First-principles data

| formula | theory | Zn-I distance (new bond in the first product) [Å] | Zn-I Mayer bond order (new bond in the first product) | Hirshfeld charge on the Zn in the first product [e] | H-C distance (new bond in the second product) [Å] | H-C Mayer bond order (new bond in the second product) |
|---|---|---|---|---|---|---|
| gas-phase formation of Zn(CH3)I and CH4 from Zn(CH3)2 and HI by protonolysis | ωB97X-D3(BJ) | 2.42 | 1.10 | 0.45 | 1.10 | 1.00 |